Computed values

When C2H8N4O3 in P21/c, monoclinic (at 0.5 GPa) is calculated with optB86b-vdW, the effective mass of electrons is 2.95 mₑ.
We ran MS-PBEl on BaSrMnO4 in I4mm, tetragonal (remark: doubtful) and found that its effective mass of electrons is 0.40 mₑ.
We ran PBEsol on YScAl4N6 in Pm, monoclinic (+2.4% uniaxial strain along [001]) and found that its effective mass of electrons is 0.33 mₑ.
We ran PBEsol+SOC on GdCuF6 in R-3m, rhombohedral (on the lattice of LaCuF6) (remark: doubtful) and found that its effective mass of electrons is 1.08 mₑ.
When BeHg4S5 in R3m, rhombohedral is calculated with r2SCAN (remark: doubtful: the gap is so narrow that the bands may be inverted), the effective mass of electrons is 0.04 mₑ.
We ran TM on In2Al3N5 in C2/m, monoclinic and found that its effective mass of electrons is 0.22 mₑ.
When C6H12P2O8 in P-1, triclinic is calculated with r²SCAN+D3(BJ), the effective mass of electrons is 1.54 mₑ.
We ran HLE16 on RbKSrCr2O8 in R3m, rhombohedral (+3% biaxial strain in the (0001) plane) (remark: doubtful) and found that its effective mass of electrons is 5.42 mₑ.
We ran HSE06 on PbNi2Br6 in P-31m and found that its effective mass of electrons is 1.79 mₑ.
We ran LDA on thortveitite-type Mg2As2O7 in C2/m (+2% uniaxial strain along [010]) and found that its effective mass of electrons is 0.40 mₑ.
When K3TaSeTe3 in R3m, rhombohedral (+1% uniaxial strain along [0001], other dimensions held) is calculated with PBEsol, the effective mass of electrons is 0.94 mₑ.
When BiAs2ScSe2Te4 in Pm, monoclinic is calculated with rev-vdW-DF2, the effective mass of electrons is 0.18 mₑ.
We ran HSE06 on delafossite ScCuO2 in R-3m, rhombohedral (+3% biaxial strain in the (11-20) plane) and found that its effective mass of electrons is 0.74 mₑ.
When C14H6Mn2O6 in P-1, triclinic (at 1.5 GPa) is calculated with rVV10 (remark: doubtful), the effective mass of electrons is 5.94 mₑ.
We ran PBEsol on Ba2NbIrO6 in Fm-3m, cubic (remark: doubtful) and found that its effective mass of electrons is 0.38 mₑ.
We ran PBEsol on Sn4Hg2S3Te3 in Pm (at 1 GPa) and found that its effective mass of electrons is 0.15 mₑ.